Task: estimate the RPBE//rev-vdW-DF2 result for CH₃N(CH₂)CHCH(O)N(CH₃)CH₃* → CH₃N(CH)CHCH(O)N(CH₃)CH₃* + H* on Co(0001) (remark: not checked against measurements).
Answer: reaction energy (each species adsorbed separately) -0.19 eV

Q: What does rev-vdW-DF2 give for CH₃CNHCH on Co/Si-terminated CoSi₂(110) (remark: this method missed its lab check)?
A: The formation energy (against CH4(g), NH3(g) and H2(g)) is 2.86 eV.